DFT results

* Ni$_{2}$Se$_{3}$ [R-3c], (10-11) face, 5.0 Å film: HSE density of electronic states g(E) within roughly 0.2 eV on either side of the Fermi level 0.387 states/eV per atom
* TaMn$_{2}$Si [Fm-3m], (110) face, 6.2 Å film: r²SCAN density of electronic states g(E) within roughly 0.2 eV on either side of the Fermi level 0.572 states/eV per atom, spin polarization near the Fermi level -23.55 %, largest local magnetic moment (spin contribution) 2.728 μ_B
* Ru [R-3m], (0001) face, 10.7 Å film: WC density of electronic states g(E) within roughly 0.2 eV on either side of the Fermi level 1.073 states/eV per atom
* CaPtGe [P2$_{1}$/c], (001) face, 7.0 Å film: GGA-PBEsol density of electronic states g(E) within roughly 0.2 eV on either side of the Fermi level 0.733 states/eV per atom
* Au$_{2}$Zn$_{2}$In [I4/mmm]: GGA-PBEsol density of electronic states g(E) within roughly 0.2 eV on either side of the Fermi level 0.319 states/eV per atom, second-order elastic constant C$_{11}$ 86.46 GPa, second-order elastic constant C$_{12}$ 90.72 GPa, second-order elastic constant C$_{13}$ 82.30 GPa, second-order elastic constant C$_{33}$ 206.2 GPa, second-order elastic constant C$_{44}$ 13.02 GPa
* Ba$_{3}$MgAg$_{2}$ [P4/mmm], (110) face, 11.4 Å film: HSE density of electronic states g(E) within roughly 0.2 eV on either side of the Fermi level 0.961 states/eV per atom
* rhombohedral Ni$_{3}$S$_{2}$: r²SCAN+rVV10 density of electronic states g(E) within roughly 0.2 eV on either side of the Fermi level 0.399 states/eV per atom
* Ba$_{4}$Rh$_{2}$AuZn [P-6m2], (11-20) face, 6.8 Å film: r²SCAN+rVV10 (remark: doubtful) density of electronic states g(E) within roughly 0.2 eV on either side of the Fermi level 0.640 states/eV per atom
* CoNiCu$_{2}$ [R-3m], (11-20) face, 3.7 Å film: HSE (remark: doubtful: the cells may be in different spin or electronic states, so their differences needn't come from the stated change) density of electronic states g(E) within roughly 0.2 eV on either side of the Fermi level 0.238 states/eV per atom, spin polarization near the Fermi level 7.82 %, largest local magnetic moment (spin contribution) 2.272 μ_B
* PdIn$_{4}$ [P4/nbm], (101) face, 4.3 Å film: GGA-PBEsol density of electronic states g(E) within roughly 0.2 eV on either side of the Fermi level 0.430 states/eV per atom
* Ni$_{5}$AsTe$_{2}$ [I4/mmm], freestanding sheet, 1 layer: r²SCAN+rVV10 density of electronic states g(E) within roughly 0.2 eV on either side of the Fermi level 0.672 states/eV per atom
* TiTaNb2C3 [R3m], (11-20) surface, 4.7 Å film: GGA-PBEsol density of electronic states g(E) within roughly 0.2 eV on either side of the Fermi level 0.670 states/eV per atom
* Sc$_{4}$Au$_{3}$Sn [R-3m], (10-10) face, 5.6 Å film: r²SCAN density of electronic states g(E) within roughly 0.2 eV on either side of the Fermi level 0.588 states/eV per atom
* ZrBi [P4/nmm]: SG4 density of electronic states g(E) within roughly 0.2 eV on either side of the Fermi level 0.585 states/eV per atom, Fermi-surface average of v$_{F}$ 5.254 10⁵ m/s, isotropic shear modulus μ (Hill approximation) 46.87 GPa, polycrystalline Young's modulus (Hill) 118.9 GPa, second-order elastic constant C$_{11}$ 132.4 GPa, second-order elastic constant C$_{12}$ 78.40 GPa
* LaCoAl [P2$_{1}$/c], (010) face, 8.8 Å film: HSE density of electronic states g(E) within roughly 0.2 eV on either side of the Fermi level 0.432 states/eV per atom
* SrMgAg, (100) thin film, about 8 Å thick (on the ordered crystal's own axes), with Au for the outermost Ag: GGA-PBEsol density of electronic states g(E) within roughly 0.2 eV on either side of the Fermi level 0.534 states/eV per atom
* CaScAu4 [P4/mmm]: r²SCAN+rVV10+SOC density of electronic states g(E) within roughly 0.2 eV on either side of the Fermi level 0.451 states/eV per atom
* VWAsP [Pmn2$_{1}$]: r²SCAN+D3(BJ)-ATM density of electronic states g(E) within roughly 0.2 eV on either side of the Fermi level 0.574 states/eV per atom
* CaRh$_{2}$GaSi [I4mm], (100) face, 8.2 Å film: MS0 density of electronic states g(E) within roughly 0.2 eV on either side of the Fermi level 0.549 states/eV per atom
* YAu2In, (110) film, about 7 Å thick: HISS density of electronic states g(E) within roughly 0.2 eV on either side of the Fermi level 0.355 states/eV per atom
* MnFe$_{2}$Ni [R-3m], (11-20) face, 3.6 Å film: HSE density of electronic states g(E) within roughly 0.2 eV on either side of the Fermi level 0.179 states/eV per atom, spin polarization near the Fermi level 17.23 %, largest local magnetic moment (spin contribution) 4.064 μ_B
* W3Mo2Ni [Amm2]: r²SCAN density of electronic states g(E) within roughly 0.2 eV on either side of the Fermi level 0.742 states/eV per atom
* Ba2AuCu [R3m], (11-20) surface, 4.5 Å film: GGA-PBEsol density of electronic states g(E) within roughly 0.2 eV on either side of the Fermi level 0.518 states/eV per atom
* Zr$_{4}$CoPd [P4/mcc], (110) face, 9.1 Å film: GGA-PBEsol density of electronic states g(E) within roughly 0.2 eV on either side of the Fermi level 1.102 states/eV per atom
* Mn2FeGe [F-43m], (110) surface, 8.0 Å film: HSE density of electronic states g(E) within roughly 0.2 eV on either side of the Fermi level 0.295 states/eV per atom, spin polarization near the Fermi level 10.12 %, largest local magnetic moment (spin contribution) 3.902 μ_B
* MgLaSn [P4/nmm], (100) face, 4.6 Å film: HSE density of electronic states g(E) within roughly 0.2 eV on either side of the Fermi level 0.697 states/eV per atom
* TaCuZn$_{2}$ [P4mm], (110) face, 7.9 Å film: GGA-PBEsol density of electronic states g(E) within roughly 0.2 eV on either side of the Fermi level 0.566 states/eV per atom
* Ti$_{6}$SnSb$_{2}$ [P-62m], (10-10) face, 18.6 Å film: r²SCAN+SOC density of electronic states g(E) within roughly 0.2 eV on either side of the Fermi level 0.862 states/eV per atom
* ordered In$_{0.5}$Ga$_{0.5}$Bi [C2/m], (110) face, 4.3 Å film: GGA-PBEsol density of electronic states g(E) within roughly 0.2 eV on either side of the Fermi level 0.296 states/eV per atom
* Cr$_{3}$Fe [R-3m], (0001) face, 4.0 Å film: GGA-PBEsol density of electronic states g(E) within roughly 0.2 eV on either side of the Fermi level 1.123 states/eV per atom, spin polarization near the Fermi level 26.46 %, largest local magnetic moment (spin contribution) 2.525 μ_B
* Nb$_{2}$Au [P4/nmm], (100) face, 10.1 Å film: HSE density of electronic states g(E) within roughly 0.2 eV on either side of the Fermi level 0.652 states/eV per atom
* Co3Cu [P4/mmm]: OFR2 density of electronic states g(E) within roughly 0.2 eV on either side of the Fermi level 0.857 states/eV per atom, Fermi-surface average of v$_{F}$ 3.276 10⁵ m/s, spin polarization near the Fermi level -67.82 %, largest local magnetic moment (spin contribution) 1.714 μ_B